[SevenNet-l3i5 (machine-learned potential)] perovskite bismuth indate [Pna2₁], +1.2% (001) biaxial strain: energy difference ΔE with respect to the unstrained lattice = 2.272 meV/atom, average in-plane normal stress (+ tensile, − compressive) = 2.087 GPa
[PET-OMAD-S (machine-learned potential)] InAl2P2As [I-4m2], -3.6% uniaxial strain along [110]: energy difference ΔE with respect to the unstrained lattice = 5.319 meV/atom, uniaxial normal stress (compression negative) = -1.996 GPa
[PBEsol] Ga₂Al₃InN₆ [Cm], -3% (001) biaxial strain: energy difference ΔE with respect to the unstrained lattice = 27.69 meV/atom, average in-plane normal stress (+ tensile, − compressive) = -13.46 GPa
[PBEsol] Ga₂InAl₂As₅ [Cm], -1.2% (010) biaxial strain: energy difference ΔE with respect to the unstrained lattice = 3.026 meV/atom, average in-plane normal stress (+ tensile, − compressive) = -1.717 GPa
[r²SCAN] ordered Mg₀.₅Cd₀.₅Se [P4̄m2], -2.4% (001) biaxial strain: energy difference ΔE with respect to the unstrained lattice = 4.873 meV/atom, average in-plane normal stress (+ tensile, − compressive) = -1.162 GPa
[PBEsol] ordered Ga₀.₇₅Al₀.₂₅N [I4̄2m], +2.4% (001) biaxial strain: energy difference ΔE with respect to the unstrained lattice = 9.677 meV/atom, average in-plane normal stress (+ tensile, − compressive) = 5.760 GPa
[PBEsol] NaSbSe₂ [R3̄m], +0.75% (112̄0) biaxial strain: energy difference ΔE with respect to the unstrained lattice = 0.680 meV/atom, average in-plane normal stress (+ tensile, − compressive) = 0.566 GPa
[PET-OMat-S (machine-learned potential)] HfCuSi2 [P4/nmm], +2.4% biaxial strain in the (001) plane: energy difference ΔE with respect to the unstrained lattice = 13.57 meV/atom, average in-plane normal stress (+ tensile, − compressive) = 5.761 GPa